Computed values

| crystal | case | method | remark | result |
|---|---|---|---|---|
| clean Co(0001) | surface Co atom (bonded to H and 9 Co; level with the adsorbate-free surface's top heavy atom; one of 2 alike) beside the adsorbed product of the step NMe2* → MeN=CH2* + H* (earlier: NMe2 is adsorbed alone), surface coverage 1.19 nm⁻² | RPBE ΔSCF on r²SCAN+rVV10 geometries | its lab check passed, but had no case like this; the product may have lower forms; about the mean of a spin-split line | Co 2p3/2 chemical shift referenced to the substrate's own Co 2p3/2 line -0.11 eV |
| Mo(110)-(2×1)-O (θ = 1/2, 3-fold hollow sites) | Co atom (in C12H10Co2O6; bonded to 4 C and Co, and to 2 Mo of the surface) of reacted dicobalt hexacarbonyl tert-butylacetylene (rearranged), surface coverage 0.55 nm⁻² | PBEsol ΔSCF on r²SCAN+rVV10 geometries | not checked against measurements; other products may be lower; less sure for a transition metal in a compound | core-level Co 2p3/2 binding-energy shift (relative to Co bonded to 5 C and Co in gaseous CCTBA, after adding the adsorbate-free surface's work function) -1.87 eV |
| bare CoSi₂(111) slab whose topmost trilayer is Si–Co–Si | Co atom (bonded to 4 C and Co, and to Si of the surface) of intact adsorbed Co2(CO)8, surface coverage 0.91 nm⁻² | PBEsol ΔSCF on r²SCAN+rVV10 geometries | not checked against measurements; at best metastable, as a reacted form is lower; less sure for a transition metal in a compound | E_B(Co 2p3/2) + Φ(adsorbate-free surface) − E_B(Co 2p3/2, Co bonded to 5 C and Co in Co₂(CO)₈ gas) -1.72 eV |
| clean Al(111) | Co atom (in C6H5CoO; bonded to 6 C, and to 3 Al of the surface) of the adsorbed product of the step CoCp(CO)2 → Co(C5H5)(CO)* + CO*, surface coverage 0.91 nm⁻² | r²SCAN ΔSCF on r²SCAN+rVV10 geometries | not checked against measurements; the product may have lower forms; less sure for a transition metal in a compound | core-level Co 2p3/2 binding-energy shift (relative to Co bonded to 7 C in gaseous CoCp(CO)2, after adding the adsorbate-free surface's work function) -3.23 eV; initial-state part of the Co 2p3/2 shift (relative to Co bonded to 7 C in gaseous CoCp(CO)2, after adding the adsorbate-free surface's work function) 0.01 eV; final-state (screening) part of the Co 2p3/2 shift (relative to Co bonded to 7 C in gaseous CoCp(CO)2, after adding the adsorbate-free surface's work function) -3.24 eV |
| bare Ru(0001) | Co atom (bonded to 10 C) of intact adsorbed CoCp2, coverage 0.99 per nm² | r²SCAN ΔSCF on r²SCAN+rVV10 geometries | not checked against measurements; may be in another magnetic state; less sure for a transition metal in a compound | core-level Co 2p3/2 binding-energy shift (relative to Co bonded to 7 C in gaseous CoCp(CO)2, after adding the adsorbate-free surface's work function) -3.17 eV; initial-state part of the Co 2p3/2 shift (relative to Co bonded to 7 C in gaseous CoCp(CO)2, after adding the adsorbate-free surface's work function) 0.55 eV; final-state (screening) part of the Co 2p3/2 shift (relative to Co bonded to 7 C in gaseous CoCp(CO)2, after adding the adsorbate-free surface's work function) -3.72 eV |